First-principles data

(0001) surface of β-Si$_{3}$N$_{4}$ covered with NH$_{2}$ (6.0 nm⁻²) and NH (6.0 nm⁻²), reaction N-H* + Zr(MeCp)2Me(OMe) → N-Zr(MeCp)2(OMe)* + CH4 (first ligand exchange), slab area 1.50 nm² per cell by RPBE//r2SCAN+rVV10 (remark: r2SCAN+rVV10 missed its lab check on barriers) => activation barrier (from the adsorbed state) 2.38 eV, transition-state energy (relative to the separated reactants) 2.80 eV, reverse barrier (from the adsorbed products) 2.19 eV, overall barrier (largest rise from any state to a later one, desorption included) 2.80 eV
a-SiO$_{2}$ surface with an areal OH density of 4.1 × 10¹⁴ cm⁻², reaction O-H* + SiH3(NsBu2) → O-SiH3* + HNsBu2 (first ligand exchange; NsBu2 = di-sec-butylamido), slab area 1.45 nm² per cell by HSE06-D3(BJ)//r2SCAN+rVV10 with a ωB97M-V cluster correction (remark: r2SCAN+rVV10 missed its lab check on barriers; one patch of a glass that a learned potential made) => activation barrier (from an intermediate) 0.13 eV, transition-state energy (relative to the separated reactants) -0.98 eV, reverse barrier (from the adsorbed products) 0.53 eV, overall barrier (largest rise from any state to a later one, desorption included) 0.79 eV
Si(100)-(2×1), with one H on each dimer atom, reaction Si-H* + MnCp2 → Si-Mn(C5H5)* + CpH (ligand exchange on a hydrogen-ended surface), 1.18 nm² cell by RPBE//r2SCAN+rVV10 (remark: not checked against measurements; a higher saddle may lie on the way; a spin crossing wasn't calculated; its electronic state is in doubt; the path was followed in a higher electronic state; the saddle covers only a later part of the step) => activation barrier (from the adsorbed state) 1.73 eV, transition-state energy (relative to the separated reactants) 1.36 eV, overall barrier (largest rise from any state to a later one, desorption included) 1.73 eV
(10$\bar{1}$0) surface of ruthenium carrying 6.5 Cl per nm² on the terrace, etch step *RuO3 + *Cl → RuO3Cl(g) (the Ru is an adatom, and takes Cl from the terrace), 0.92 nm^2 surface supercell by r2SCAN+rVV10 (remark: not checked against measurements; a higher saddle may lie on the way; r2SCAN+rVV10's magnetism here may be an artefact) => activation barrier 0.37 eV, reverse barrier (from the adsorbed products) 0.99 eV
GaN(0001) with Cl at three quarters of a monolayer relative to the top Ga layer, ligand transfer Cl* + Hacac → acac* + HCl, which hands acac to a top Ga atom (originally bonded to 3 N and 2 Cl), 1.05 nm^2 surface supercell by ωB97M-V//r2SCAN+rVV10 (remark: r2SCAN+rVV10 missed its lab check on barriers; a higher saddle may lie on the way; other bonds change too; the polar slab has an unscreened field) => activation barrier (from the adsorbed state) 0.70 eV, transition-state energy (relative to the separated reactants) 0.20 eV, reverse barrier (from the adsorbed products) 0.19 eV
fluorinated bixbyite Y$_{2}$O$_{3}$(111) with 3.1 F/nm², ligand transfer F* + AlCl(CH3)2 → CH3* + AlFCl(CH3), which hands CH3 to a top Y atom (originally bonded to 3 O and 3 F), 1.94 nm^2 surface supercell by rev-vdW-DF2//r2SCAN+rVV10 (remark: r2SCAN+rVV10 missed its lab check on barriers; no saddle was found; the ligand ends on another atom; the reagent may bind far more strongly at the surface's O) => activation barrier (from the adsorbed state) 2.94 eV
adsorbate-free InN(11$\bar{2}$0), reaction Ga (adatom) + In (top layer) → Ga (top layer) + In (adatom) (an adatom's exchange into the top layer), periodic surface cell, 1.40 nm² by rev-vdW-DF2//r2SCAN+rVV10 (remark: not checked against measurements) => activation barrier (largest rise from a minimum to a saddle) 1.10 eV
Ge(100)(2×1) with two H atoms per dimer (one on each Ge), etch step (*Ge)2(*GeH)Ge• + CCl4(g) → (*Ge)2(*GeH)GeCl + CCl3(g) (the dangling bond taking Cl from CCl4), supercell cross-section 1.28 nm² by HSE06-D3(BJ)//r2SCAN+rVV10 with a ωB97M-V cluster correction (remark: r2SCAN+rVV10 missed its lab check on barriers; semilocal DFT tends to lower or remove radicals' barriers) => activation barrier (from the adsorbed state) 0.19 eV, transition-state energy (relative to the separated reactants) -0.12 eV, reverse barrier (from the adsorbed products) 0.99 eV, overall barrier (largest rise from any state to a later one, desorption included) 0.27 eV
amorphous SiO_x (x = 1.75) in a supercell of composition Si$_{40}$O$_{70}$, reaction Si-O + H2 → Si-H + H-O of one molecule with one Si-O bond, for the bond with the lowest-energy transition state found by PBE0-D3(BJ) on r2SCAN+rVV10 geometries (remark: barely checked against measurements; the glass is a bond-switching model; probably about 0.2 eV too low, to judge by coupled cluster on molecules) => activation barrier (from the molecule's lowest state beside the bond) 1.86 eV
bare tetragonal SrTiO3(001), SrO-ended, etch step CH3F(g) → CH3 (on 1 O) + F (on 2 Sr), with the surface's Ti-O parted (CH3F breaking its C-F bond), 1.21 nm² cell by ωB97M-V//r2SCAN+rVV10 (remark: not checked against measurements) => activation barrier (from the adsorbed state) 2.18 eV, transition-state energy (relative to the separated reactants) 1.74 eV, reverse barrier 3.42 eV
Si$_{28}$B$_{24}$N$_{54}$C$_{8}$H$_{10}$ model of amorphous SiBCN with 8 at.% hydrogen, reaction Si-C + CH3OH → Si-OCH3 + H-C of one molecule with one Si-C bond, one bond picked for low TS energy, r = 1.82 Å, attacked Si coordination: 3 N + 1 C, leaving C coordination: 1 B + 2 Si (106°, 133° to the bond) by rev-vdW-DF2 on r2SCAN+rVV10 geometries (remark: barely checked against measurements; the glass is a bond-switching model; other bonds change too; this glass's gap and easiest reactions may be those of defects; probably about 0.2 eV too low, to judge by coupled cluster on molecules; the attacked bond doesn't fully break) => activation barrier (from the molecule's lowest state beside the bond) 0.67 eV
ZrF$_{4}$(100) in the β phase, ligand transfer F* + SiHCl(CH3)2 → H* + SiFCl(CH3)2, which hands H to a top Zr atom (originally bonded to 6 F), 1.54 nm^2 surface supercell by HSE06-D3(BJ)//r2SCAN+rVV10 (remark: r2SCAN+rVV10 missed its lab check on barriers; a lower path may exist) => activation barrier (from the adsorbed state) 0.92 eV, transition-state energy (relative to the separated reactants) 0.21 eV, reverse barrier (from the adsorbed products) 0.36 eV, overall barrier (largest rise from any state to a later one, desorption included) 1.69 eV